Simulation summary

With AM05, we obtain for K3MoCl6 (Fm-3m) a net moment of 0.30 μB per atom.

With GW (G₀W₀@PBE), we obtain for cubic PtHfSi (No. 216) (under 16 GPa pressure) a computed smallest direct gap of 2.794 eV.